Compound	Space group	System	Method	Remark	Result
the gas-phase dissociative electron attachment e⁻ + phenol → OPh⁻ + H	-	-	r²SCAN-D4//ωB97X-D3(BJ)	not checked against measurements	thermodynamic threshold energy at 0 K 1.34 eV
gas-phase reaction HF + Si(NH2)(OSiH3)3 → NH3 + SiF(OSiH3)3	-	second reactant: a molecular model of an amino group on oxide; surface modeled: silicon oxynitride	PBE0-D3(BJ)//ωB97X-D3(BJ)	not checked against measurements	enthalpy change of the reaction at 298 K -78.0 kJ mol⁻¹
gaseous Ge(allyl)Me3	-	name: (allyl)trimethylgermane	binary-encounter-Bethe (BEB) theory on Hartree-Fock orbitals with an ωB97M-V threshold	not checked against measurements	electron-impact total ionization cross section (TICS) at 70 eV 19.6 Å²; electron-impact total ionization cross section (TICS) at 100 eV 18.9 Å²; electron-impact total ionization cross section (TICS) at 200 eV 14.7 Å²; electron-impact total ionization cross section (TICS) at 500 eV 8.48 Å²; electron-impact total ionization cross section (TICS) at 1000 eV 5.10 Å²
dissociative attachment process e + NbOBr2 → O⁻ + NbBr2 in the gas phase	-	-	ωB97M-V//ωB97X-D3(BJ)	not checked against measurements	thermodynamic threshold energy at 0 K 5.77 eV
AgInLi2	F-43m	structure optimized with r2SCAN	HSE06 + Boltzmann transport with a constant mean free path	the same calculation in r2SCAN missed its lab check	low-field Hall coefficient R0 at T = 295 K 0.668 ×10⁻¹⁰ m³/C
an isolated pair of neutral S and W atoms	-	lowest electronic state found, spin-unrestricted	scalar-relativistic r²SCAN	spin-contaminated, so the true ground state's may differ	2M_S at R = 1.3 Å 0.00; 2M_S at R = 1.4 Å 0.00; 2M_S at R = 1.5 Å 0.00; 2M_S at R = 1.6 Å 0.00; 2M_S at R = 1.8 Å 0.00
Pt	Fm-3m	isolated 2.94 nm thick (100) slab, 15-layer slab	DFT-PBEsol	this method missed its lab check on elements' work functions	work function 5.81 eV
C2H6/CoAl(110) with mixed Al/Co termination	-	-	rev-vdW-DF2	-	vibrational zero-point energy change accompanying adsorption 0 eV; net Bader charge of the adsorbate -0.04 e; adsorption-induced work function change at a coverage of one adsorbate per 0.91 nm² -0.16 eV; highest harmonic wavenumber of the adsorbate 3004 cm⁻¹
one Cu atom on free-standing monolayer 1H-WS2 with one S vacancy in the upper face	-	at the transition state for passing through	r²SCAN+rVV10	-	energy penalty for distorting the sheet 6.35 eV
threefold-coordinated Si atom (Si_3≡Si•) near the interface of HfO2/SiO2 on Si(001)	-	0.6 Å into the Si from interface 4, the lower (001) face of Si against SiO2, total charge 0, reaction: Si-H → bare Si + H on a nearby anion	RPBE	one path at one site in one model; the same calculation in HSE06 missed its lab check	energy barrier from the initial state to the transition state 2.06 eV
amorphous SiO2 with 4.1 OH per nm²	-	(1-ethyl-1,4-cyclohexadiene)(ethylbenzene)ruthenium adsorbed on a full inhibitor layer of (dimethylamino)trimethylsilane (bound by SiMe3(NMe2) + H* → SiC3H9* + C2H7N; 2.8 per nm²), less one molecule per cell,, 1.45 nm² cell	transition-state theory on HSE06-D3(BJ)//r²SCAN+rVV10	not checked against measurements; one patch of a glass that a learned potential made; the slab has a lower form; with estimated vibrations	Ea(molecular desorption, 250 °C) in the Arrhenius rate law 0.83 eV; log10 k_des (k_des in s⁻¹) for desorption of the intact molecule at 150 °C 9.2; log10 k_des (k_des in s⁻¹) for desorption of the intact molecule at 250 °C 11.1; log10 k_des (k_des in s⁻¹) for desorption of the intact molecule at 350 °C 12.4
diamond cubic Si	Fd-3m	Pt on Si's site next to interstitial C, charge +1, Cs symmetry, local vibrational mode: the highest of 2	HSE06 at r²SCAN's lattice	-	harmonic vibrational frequency (64-site supercell, single k-point) 1014 cm⁻¹
isolated neutral Ne–Se atom pair	-	lowest-lying state found, central collision (b = 0), energy in the centre-of-mass frame	scalar-relativistic PBE0	not checked against measurements	distance of closest approach r0 at E = 1 eV 2.132 Å; distance of closest approach r0 at E = 3 eV 1.746 Å; distance of closest approach r0 at E = 10 eV 1.369 Å; distance of closest approach r0 at E = 30 eV 1.114 Å; distance of closest approach r0 at E = 100 eV 0.869 Å; distance of closest approach r0 at E = 300 eV 0.660 Å
asymmetric Σ17 (1 -5 5)/(-7 -1 1) boundary between fluorite CoSi2 grains misoriented by 61.9° with oxygen in interstitial boundary sites	-	site no. 70 of 77 in order of increasing energy from a machine-learning potential, 0.99 solutes per nm²	DFT-PBEsol	not checked against measurements; may depend on the cell's size	energy change on segregation from the most stable site in bulk CoSi2 (negative for binding) 0.70 eV
MgO	Fm-3m	point defect S(O), spin-polarized, total moment 0 μB at charge state +2 and 1 μB at charge state +1	r²SCAN + one-dimensional multiphonon theory with HSE06 coupling	the spin is unsure; one charge would lose its carrier to a band; one vibration describes it poorly; other routes probably dominate; such values missed their lab check badly, and real capture can be far faster	σn (direct multiphonon, 300 K, q = +2) 9.2e-22 cm²
dissociative attachment process e + CHF3 → F⁻ + CHF2 in the gas phase	-	-	CCSD(T)//ωB97X-D3(BJ)	not checked against measurements	thermodynamic threshold energy at 0 K 2.08 eV
isolated neutral Ar–Ru atom pair	-	lowest-lying state found, central collision (b = 0), energy in the centre-of-mass frame	scalar-relativistic PBE0	not checked against measurements	distance of closest approach r0 at E = 1 eV 2.261 Å; distance of closest approach r0 at E = 3 eV 1.889 Å; distance of closest approach r0 at E = 10 eV 1.589 Å; distance of closest approach r0 at E = 30 eV 1.315 Å; distance of closest approach r0 at E = 100 eV 1.029 Å; distance of closest approach r0 at E = 300 eV 0.801 Å
a free-standing (100) film of 6 cation layers cut from monoclinic (P21/c) HfO2	-	at -1.5% biaxial strain, bare	HSE06 on r²SCAN+rVV10 geometries	not checked against measurements; the k-mesh can miss a band edge	IP (average of both sides) 8.29 eV; electron affinity averaged over both surfaces 2.89 eV; theoretical band gap Eg (counting any surface states) 5.4 eV
amorphous Al2O3 with 7.2 OH per nm²	-	reaction O-H* + SiMe3(OMe) → O-SiMe3* + MeOH (SiMe3(OMe) = methoxytrimethylsilane), 1.11 nm² cell	optB88-vdW//r²SCAN+rVV10	not checked against measurements; one patch of a glass that a learned potential made; the slab has a lower form	reaction energy from the separated reactants to the adsorbed products -0.70 eV; overall energy change of reaction from isolated reactants to isolated products 0.12 eV; overall reaction energy, separated reactants to separated products (annealed surface) 0.02 eV; E_des of the gaseous product 0.82 eV
the gas-phase dissociative electron attachment e⁻ + SiF4(PMe3) → SiF4⁻ + PMe3	-	-	B2GP-PLYP-D3(BJ)//ωB97X-D3(BJ)	not checked against measurements	thermodynamic threshold energy at 0 K 0.60 eV
Ga-site Si near the a-HfO2/a-InGaZnO4 interface	-	2.8 Å into the a-InGaZnO4 from interface 1	HISS	one site in one model; shallow levels aren't counted	stable charge state across the a-InGaZnO4 band gap 1 e
the gas-phase dissociative electron attachment e⁻ + WFCl → WF⁻ + Cl	-	-	ωB97M-V//ωB97X-D3(BJ)	not checked against measurements; a ground state's spin is unsure	thermodynamic threshold energy at 0 K 3.70 eV
gas-phase reaction PMeCl2 → PCl2 + Me	-	-	a collision-limit estimate on ωB97M(2)//PBE0-D3(BJ)	not checked against measurements	common logarithm of an upper bound on the high-pressure-limit rate constant in s⁻¹ at 200 °C -14.8; common logarithm of an upper bound on the high-pressure-limit rate constant in s⁻¹ at 300 °C -9.0; common logarithm of an upper bound on the high-pressure-limit rate constant in s⁻¹ at 400 °C -5.0
gas-phase ligand exchange WH2Cp2 + Al(CH3)2Cl → WHCp2Cl + AlH(CH3)2	-	-	ωB97X-D3(BJ)	-	reacting W-H bond length in reactant 1 1.70 Å; Mayer's bond order for the reacting tungsten-hydrogen bond in the first-listed reactant 0.90; Hirshfeld charge q_W in reactant 1 0.17 e; separation between the Al and Cl atoms of the second reactant's reacting bond 2.11 Å; Mayer's bond order for the reacting aluminum-chlorine bond in the second-listed reactant 1.14; net atomic charge of Al in the second reactant from Hirshfeld analysis 0.58 e